First-principles data

Fe3MoTi4 (P4/mmm) was studied in r2SCAN meta-GGA, where its volume equals 13.5 Å³/atom.

Within r2SCAN meta-GGA, CdHSbSr (P3m1) is found to have a shortest Cd–H bond length of 1.88 angstrom, a shortest Sr–H bond length of 2.71 angstrom and a shortest Cd–Sb bond length of 2.80 angstrom.

MgMoO6Zr (P42nm) was studied in r2SCAN meta-GGA, where its computed direct band gap equals 2.11 eV.

TcAuAl2 (P4/mmm) was studied in r2SCAN meta-GGA, where its plasma frequency ωp equals 5.11 eV, its r.m.s. Fermi speed equals 8.44 ×10⁵ m/s, its ρ0λ product equals 16.3 ×10⁻¹⁶ Ω m², its minimum unscreened plasma frequency equals 5.01 eV, its largest principal plasma frequency equals 5.31 eV and its figure of merit ρλ along the optimal transport axis equals 16.0 ×10⁻¹⁶ Ω m².

RbPbP (P3m1) was studied in r²SCAN+rVV10, where its in-plane (ab) hole effective mass equals 0.96 m0 and its c-axis hole effective mass equals 0.30 m0.

CsMo2O8Rh (P-3m1) was studied in r²SCAN shifted to the HSE06 gap, where its static refractive index n(0) equals 2.00, its electronic dielectric constant equals 4.00, its n(589 nm) equals 2.08, its static electronic birefringence equals 0.096, its birefringence Δn at 589 nm equals 0.138 and its constringence equals 16.

AsPd5Sb (P4/mmm) was studied in r2SCAN meta-GGA, where its real part of the dielectric constant at a wavelength of 633 nm equals -2.8 and its Im(ε) at 633 nm equals 21.

TlSc2PuO8 (Cmmm) was studied in r2SCAN meta-GGA, where its occupation n_6s per Tl atom equals 0.7, its VBM-referenced center of mass of the occupied Tl 6s partial DOS equals -5.33 eV, its occupation n_6p per Tl atom equals 0.6, its VBM-referenced center of mass of the occupied Tl 6p partial DOS equals -3.13 eV, its occupation n_3d per Sc atom equals 1.1 and its VBM-referenced center of mass of the occupied Sc 3d partial DOS equals -2.64 eV.

Within r2SCAN meta-GGA, rhombohedral FOTb is found to have a rigidity modulus of 71.5 GPa, a Young's modulus of 185 GPa, a transverse contraction ratio of 0.30, a mass density of 8.08 g/cm³, a bulk modulus (K) of 151 GPa and a universal anisotropy index (5G_V/GR + KV/KR − 6) of 0.43. In experiments on FOTb (phase not stated), the density is 7.89 g/cm³.

F7HK3NbO (C2/c) was studied in HSE06 hybrid DFT, where its computed E_gap equals 6.31 eV.

Ge2Ni4Si2Ti3 (Immm) was studied in r2SCAN meta-GGA, where its formation energy per atom equals -0.73 eV atom⁻¹.

Within r2SCAN meta-GGA, Sr3Ag2Zn2 (C2/m) is found to have a real part of the dielectric constant at a wavelength of 633 nm of -10 and an Im(ε) at 633 nm of 10.